formula	space group	method	formation energy [eV per atom]
NbAu₂	#71	DFT (PBEsol)	-0.16
Ti₂NbWN₂	#99	r2SCAN meta-GGA	-0.62
NaLiAgBi	#216	DFT (PBEsol)	-0.31
Cs₂K₂OI₂	#139	SCAN	-1.62